DFT results

* hafnium nitride in Fm-3m, under uniaxial tension along [110], all other stress components relaxed: DFT (r2SCAN) (remark: past the first instability in r2SCAN) transverse strain (along [001], at 20% tensile strain) -3.4 %, transverse strain (along [001], at 22.5% tensile strain) -3.7 %, transverse strain (along [001], at 25% tensile strain) -4.2 %, transverse strain (along [001], at 27.5% tensile strain) -4.6 %, transverse strain (along [001], at 30% tensile strain) -5.0 %, transverse strain (along [001], at 32.5% tensile strain) -5.3 %
* cobalt monosilicide in P2_13, B20 structure, uniaxial tension along [111]: DFT (r2SCAN) transverse strain (perpendicular to the load and to [2-1-1], at 30% tensile strain) -6.6 %
* NaCl in Fm-3m, in tension along [100], other stresses relaxed: DFT (r2SCAN) (remark: past the first instability in r2SCAN) transverse strain (along [010], at 14.4% tensile strain) -1.7 %, transverse strain (along [010], at 15% tensile strain) -1.7 %, transverse strain (along [010], at 15.6% tensile strain) -1.8 %, transverse strain (along [010], at 16.2% tensile strain) -1.8 %, transverse strain (along [010], at 17.5% tensile strain) -2.0 %, transverse strain (along [010], at 20% tensile strain) -2.1 %
* ruthenium in Fm-3m, stretched along [100] with all other stress components relaxed to a constant 4 GPa hydrostatic pressure, stress and strain in excess of their hydrostatic values: DFT (r2SCAN) (remark: past the first instability in r2SCAN) transverse strain (along [010], at 7.5% tensile strain) -2.1 %, transverse strain (along [010], at 10% tensile strain) -2.6 %, transverse strain (along [010], at 12.5% tensile strain) -3.1 %, transverse strain (along [010], at 15% tensile strain) -3.6 %, transverse strain (along [010], at 17.5% tensile strain) -4.1 %, transverse strain (along [010], at 20% tensile strain) -4.5 %
* molybdenum in Im-3m, ordered alloy with nickel at a site fraction x = 1/16 on the molybdenum sublattice, charge-neutral Mo15Ni cell with Pm-3m symmetry, uniaxial tensile loading along [100], all other stress components relaxed to zero: DFT (r2SCAN) transverse strain (perpendicular to the load and to [010], at 12.5% tensile strain) -3.7 %, transverse strain (perpendicular to the load and to [010], at 13.8% tensile strain) -4.2 %, transverse strain (perpendicular to the load and to [010], at 15% tensile strain) -4.8 %
* rhenium in P6_3/mmc, under uniaxial tension along [0001], all other stress components relaxed: DFT (r2SCAN) (remark: in r2SCAN the structure is unstable, or nearly so, even before it's strained) transverse strain (perpendicular to the load and to [2-1-10], at 15% tensile strain) -2.6 %, transverse strain (perpendicular to the load and to [2-1-10], at 17.5% tensile strain) -2.9 %, transverse strain (perpendicular to the load and to [2-1-10], at 20% tensile strain) -3.2 %, transverse strain (perpendicular to the load and to [2-1-10], at 22.5% tensile strain) -3.5 %, transverse strain (perpendicular to the load and to [2-1-10], at 25% tensile strain) -3.8 %
* scandium nitride in Fm-3m, under uniaxial tension along [110], all other stress components relaxed: DFT (r2SCAN) (remark: past the first instability in r2SCAN) transverse strain (along [001], at 7.5% tensile strain) -1.9 %, transverse strain (along [001], at 10% tensile strain) -2.5 %, transverse strain (along [001], at 12.5% tensile strain) -3.1 %, transverse strain (along [001], at 15% tensile strain) -3.7 %, transverse strain (along [001], at 17.5% tensile strain) -4.2 %, transverse strain (along [001], at 20% tensile strain) -4.7 %
* indium arsenide in F-43m, under uniaxial tension along [211], all other stress components relaxed: DFT (r2SCAN) transverse strain (perpendicular to the load and to [01-1], at 15% tensile strain) -3.3 %, transverse strain (perpendicular to the load and to [01-1], at 17.5% tensile strain) -3.9 %, transverse strain (perpendicular to the load and to [01-1], at 20% tensile strain) -4.4 %, transverse strain (perpendicular to the load and to [01-1], at 21.2% tensile strain) -4.7 %, transverse strain (perpendicular to the load and to [01-1], at 22.5% tensile strain) -4.8 %
* scandium trialuminide in Pm-3m, L12 phase, under P = −2 GPa, tensile loading along [100], remaining stress components relaxed, stress and strain referred to the hydrostatic state: DFT (r2SCAN) (remark: past the first instability in r2SCAN) transverse strain (along [010], at 27.5% tensile strain) -2.9 %, transverse strain (along [010], at 30% tensile strain) -3.0 %, transverse strain (along [010], at 32.5% tensile strain) -3.2 %, transverse strain (along [010], at 35% tensile strain) -3.5 %
* Cu3Sn in Pmmn, D0ₐ-type (b < c < a), uniaxial tensile stress along [100]: DFT (r2SCAN) transverse strain (along [010], at 10.6% tensile strain) -2.4 %, transverse strain (along [010], at 11.2% tensile strain) -2.4 %, transverse strain (along [010], at 12.5% tensile strain) -2.3 %
* iridium monosilicide in Pnma, MnP-type phase, cell edges b < a < c, stretched along [100] with zero transverse and shear stresses: DFT (r2SCAN) transverse strain (perpendicular to the load and to [010], at 1% tensile strain) 0.0 %, transverse strain (perpendicular to the load and to [010], at 2.5% tensile strain) -0.2 %, transverse strain (perpendicular to the load and to [010], at 3.8% tensile strain) -0.3 %, transverse strain (perpendicular to the load and to [010], at 4.4% tensile strain) -0.4 %, transverse strain (perpendicular to the load and to [010], at 5% tensile strain) -0.4 %, transverse strain (perpendicular to the load and to [010], at 5.6% tensile strain) -0.5 %